{"formula": "amorphous In-Zn mixed oxide with a molar In-to-Zn ratio of 2:1", "case": "O atom (bonded to 2 In and 1 Zn; 3.74 Å from the defect) at an O vacancy (charge +2; the missing O was bonded to 1 In and 3 Zn; nearest metals Zn at 1.8 Å, Zn at 2.0 Å, In at 2.7 Å, Zn at 2.7 Å and In at 3.3 Å)", "xc": "LAK on r²SCAN geometries", "remark": "such values missed their lab check; a learned potential made the glass; the sign means little, as η is near 1", "quadrupole coupling C_Q of ¹⁷O [MHz]": -4.14}
{"formula": "adsorbate-free Pt(111) surface", "case": "ordered monolayer of the phosphonic acid C10H6F17O3P (R-PO(OH)2 → RPO3H* + ½ H2, R = 1H,1H,2H,2H-perfluorodecyl)", "xc": "BEEF-vdW on rev-vdW-DF2 geometries", "remark": "not checked against measurements; a small difference, which magnifies errors", "reaction energy per added molecule (on going from 2.50 to 3.00 per nm², negative if favourable) [eV]": -1.5, "reaction energy per added molecule (on going from 3.00 to 3.75 per nm², negative if favourable) [eV]": -0.7}
{"formula": "Q³ α-cristobalite SiO2(101) surface (4.9 SiOH nm⁻²)", "case": "band of the Hf-O stretch of O bonded to Hf and Ta (one mode per cell) at the reacting site after the step Ta-O-H* + HfCl4 → Ta-O-HfCl3* + HCl (earlier: TaCl5 binds at O-H and loses Cl as HCl, then H2O replaces the grafted group's Cl with OH, releasing HCl (four times)), supercell cross-section 1.6 nm²", "xc": "PBEsol", "remark": "not checked against measurements; the product may have lower forms", "infrared intensity (per cell, field normal to the surface) [km/mol]": 60}
{"formula": "isolated Au adatom at the A step of stepped Pd(111) (square microfacet)", "xc": "transition-state theory on PBEsol", "remark": "the same calculation in r2SCAN+rVV10 missed its lab check on barriers; only a scale, as the barrier is under 3 kT", "rate per path of hopping on the terrace (250 °C) [s⁻¹]": 7.6e+10, "rate per path of hopping on the terrace (400 °C) [s⁻¹]": 1.4e+11}
{"formula": "amorphous Al2O3 on amorphous InGa3Zn2O8", "case": "O atom (bonded to 2 Al at 1.70 to 1.81 Å with an angle of 156°; 4.7 Å from the defect's centre; 3.7 Å into the amorphous Al2O3 from the other interface) at an O vacancy (charge 0; 5.2 Å into the amorphous Al2O3 from the interface) in a stack", "xc": "HSE06", "remark": "one small model of the interface", "intrinsic-atomic-orbital (IAO) charge of O (ground state) [e]": -0.94}
{"formula": "pristine α-Al2O3(0001)", "case": "reaction Al* + 3 HCl(g) + 2 CH3CN(g) → Al vacancy holding 3 H + AlCl3(CH3CN)2(g) at a top Al atom (originally bonded to 3 O), 1.37 nm^2 surface supercell", "xc": "RPBE//r²SCAN+rVV10", "remark": "not checked against measurements", "overall reaction energy per atom removed [eV]": -2.31}
{"formula": "reaction Mo(CH3C(O)CC(CH3)O)(acac)* → Mo(acac)* + CH3C(O)CC(CH3)O* on Mo(110) precovered with 11.4 O per nm²", "case": "1.75 nm² cell, acac: acetylacetonate", "xc": "harmonic transition-state theory on r²SCAN+rVV10//rev-vdW-DF2", "remark": "the same calculation in rev-vdW-DF2 missed its lab check on clean surfaces' barriers; the layer rearranges into a higher form than its reference, and a lower one may exist; an adsorbed state may be short-lived; the layer has a lower arrangement that the search missed; the barrier may be too low, as DFT didn't follow the whole path", "log10 of the forward rate constant in s⁻¹ (200 °C)": -1.8, "log10 of the forward rate constant in s⁻¹ (300 °C)": 0.8, "log10 of the forward rate constant in s⁻¹ (400 °C)": 2.7}
{"formula": "orthorhombic TiSi2", "sg": "Cmcm, no. 63", "case": "Pt diffusion via vacancies, on the Si site, paired with a V_Si, axes a < c < b", "xc": "optB86b-vdW on r²SCAN geometries", "remark": "not checked against measurements; activation energies built on it missed their lab check", "migration barrier (within the (010) plane) [eV]": 1.23, "upper bound on the migration barrier (in all three dimensions) [eV]": 2.45, "top of the highest hop in which the guest moves (above the lowest guest-vacancy pair) [eV]": 1.23}